β-Si3N4(0001) with NH2 and NH coverages of 6.0 and 6.0 nm⁻², band of the Mo-N stretch of N bonded to Mo and Si (mixed with the Si-N stretch of N bonded to Mo and Si; twist of NH2 bonded to two Si; one mode per cell) at the reacting site before the step N-MoF5* + NH3 → N-MoF4(NH2)* + HF (earlier: MoF6 binds at N-H and loses F as HF; one surface proton had also moved), slab model with a cell area of 1.5 nm²
functional: r²SCAN+rVV10
remark: not checked against measurements
IR intensity per cell with the field normal to the surface: 210 km/mol

wurtzite AlN (P63mc), Ge on Al's site next to Zr on Al's site, in its lowest form at each charge
functional: DD-r²SCAN
remark: the pair may not be bound; not checked against measurements
relaxation volume ΔV_rel of the +2 charge state, Fermi energy at the valence band edge: 9.3 Å3
relaxation volume (charge state +2, electron reservoir at the CBM): 23.4 Å3
dΔE_f/dε for (001) in-plane biaxial strain (positive in tension), q = +2, ε_F = 0 at the VBM: -48 meV/%
dE_f/dε for uniaxial stress ∥ [100] (ε > 0 in tension, q = +2, E_F = E_VBM, min. over orientations): -29 meV/%
upper limit over orientations of the formation energy vs. tensile strain slope, uniaxial stress along [100], charge +2, Fermi energy at the valence band edge: -11 meV/%